The (010) facet of orthorhombic Tc<sub>4</sub>Ti<sub>4</sub>Sr<sub>7</sub>BaO<sub>24</sub> (space group #47) was studied in r²SCAN (remark: may be polar), where its γ<sub>surf</sub> equals 1.7 J/m^2.